crystal	symmetry	system	functional	lattice thermal conductivity (a) [W/(m K)]	lattice thermal conductivity (b) [W/(m K)]	lattice thermal conductivity (c) [W/(m K)]
Sr<sub>3</sub>FeRhO<sub>6</sub>	R-3c	300 K	r²SCAN+U	4.6	4.6	7.6